Simulation summary

At the rev-vdW-DF2 level, an ordered monolayer of the phosphonic acid C6H6F9O3P (R-PO(OH)2 → RPO3H* + ½ H2, R = 1H,1H,2H,2H-perfluorohexyl) on clean Al(111) (molecular coverage 3.63 nm⁻², 1 per periodic cell) (remark: this kind of calculation missed its lab check) shows a monolayer thickness (from the uncoated surface's top atom to the molecules', not counting H) of 10.5 Å.
According to rev-vdW-DF2, an ordered monolayer of the silanetriol C6H3F5O3Si (O-H* + R-Si(OH)3 → O-Si(OH)2R* + H2O, R = pentafluorophenyl) on (0001) plane of low quartz (α-SiO$_{2}$) with a silanol number of 9.7 OH/nm² (all geminal) (molecular coverage 3.25 nm⁻², 2 per periodic cell) (remark: this kind of calculation missed its lab check; the silanes aren't cross-linked; includes a rearrangement of the surface) has a monolayer thickness (from the uncoated surface's top atom to the molecules', not counting H) of 6.7 Å.
According to rev-vdW-DF2, an ordered monolayer of the amine C4H11N (R-NH2 → RNH2*, R = butyl) on unpassivated (10-10) face of wurtzite ZnO (molecular coverage 4.47 nm⁻², 3 per periodic cell) (remark: this kind of calculation missed its lab check) has a monolayer thickness (from the uncoated surface's top atom to the molecules', not counting H) of 5.2 Å.
According to rev-vdW-DF2, an ordered monolayer of the carboxylic acid C12H22O2 (R-COOH → RCOO* + ½ H2, R = undec-10-enyl) on clean Ir(111) (molecular coverage 4.49 nm⁻², 2 per periodic cell) (remark: this kind of calculation missed its lab check) has a monolayer thickness (from the uncoated surface's top atom to the molecules', not counting H) of 13.6 Å.
At the rev-vdW-DF2 level, an ordered monolayer of the thiol C7H8S (R-SH → RS* + ½ H2, R = benzyl) on bare Cu(100) (4.51 molecules per nm², 2 per cell) (remark: this kind of calculation missed its lab check; without the metal adatoms that real thiolates bind) shows a monolayer thickness (from the uncoated surface's top atom to the molecules', not counting H) of 6.5 Å.
At the rev-vdW-DF2 level, an ordered monolayer of the carboxylic acid C8H8O2 (R-COOH → RCOO* + ½ H2, R = benzyl) on pristine TiN(100) (molecular coverage 4.48 nm⁻², 2 per periodic cell) (remark: this kind of calculation missed its lab check) shows a monolayer thickness (from the uncoated surface's top atom to the molecules', not counting H) of 7.5 Å.
At the rev-vdW-DF2 level, an ordered monolayer of the carboxylic acid C5H10O2 (R-COOH → RCOO* + H*, R = butyl, H* on a surface anion) on bare α-Al2O3(1-102) (4.11 molecules per nm², 1 per cell) (remark: this kind of calculation missed its lab check) shows a monolayer thickness (from the uncoated surface's top atom to the molecules', not counting H) of 5.8 Å.
At the rev-vdW-DF2 level, an ordered monolayer of the carboxylic acid C11H5F17O2 (R-COOH → RCOO* + ½ H2, R = 1H,1H,2H,2H-perfluorodecyl) on bare Pt(111) (3.75 molecules per nm², 1 per cell) (remark: this kind of calculation missed its lab check) shows a monolayer thickness (from the uncoated surface's top atom to the molecules', not counting H) of 15.2 Å.